We ran r2SCAN+SOC on a (010)-oriented surface of AgPt5Zn6 [Cmmm] (12.0 Å slab) and found that its work function φ is 4.8 eV.
We ran DFT (PBEsol) on the (11-20) surface of BaZn2Al [R3m] (4.3 Å film) and found that its work function φ is 3.4 eV.
When a (101)-oriented surface of Ir3V2Zn [P4/mmm] (10.7 Å slab) is calculated with HSEsol, the work function φ is 4.4 eV.
When the (101) surface of Zr4CoPd [P4/mcc] (8.3 Å film) is calculated with DFT (r2SCAN), the work function φ is 3.5 eV.
We ran hybrid DFT (HSE06) on a (111) film of Pd3V (thickness ≈ 11 Å) (remark: doubtful) and found that its work function φ is 4.6 eV.
When a (10-11) film of Te4W3 (thickness ≈ 14 Å) is calculated with DFT (LDA), the work function φ is 5.0 eV.
We ran DFT (PBEsol) on a (101) film of Au2In (~9 Å thick, outermost In replaced by Sn) and found that its work function φ is 4.5 eV.
We ran DFT (r2SCAN) on a (001) film of InTi (thickness ≈ 10 Å, indexed as {10-10} in the underlying hexagonal cell, Au substituted for the outermost In) (remark: doubtful) and found that its work function φ is 4.4 eV.
We ran DFT (PBEsol) on a (10-10)-oriented surface of Au2GaMg [P63/mmc] (7.6 Å slab) and found that its work function φ is 4.4 eV.
When a (100)-oriented surface of GeTi5 [Cmmm] (3.9 Å slab) is calculated with DFT (r2SCAN), the work function φ is 3.7 eV.
When a (110)-oriented surface of L10 PtV (17.0 Å slab) is calculated with BEEF-vdW, the work function φ is 4.9 eV.
When neutral Rh on the Te site in a sheet of GeRhTe3 (30-atom host supercell) is calculated with DFT (PBEsol) (remark: doubtful: a missing or small moment may come from starting with too little spin, or none), the work function φ is 5.0 eV.
When a (110)-oriented surface of AlLa2Mg [Fm-3m] (5.4 Å slab) is calculated with DFT (PBEsol), the work function φ is 3.0 eV.
When a (101)-oriented surface of AsCoNb4 [P4/mcc] (5.9 Å slab) is calculated with DFT (r2SCAN), the work function φ is 3.9 eV.
When Pb substituting for Si (site 2 of 3) in a sheet of C5Ge2Si3 (1 of 12 replaced) is calculated with DFT (r2SCAN) (remark: doubtful), the work function φ is 4.7 eV.
We ran hybrid DFT (HSE06) on a (100)-oriented surface of AsSc5Se5 [C2/m] (11.4 Å slab) and found that its work function φ is 3.6 eV.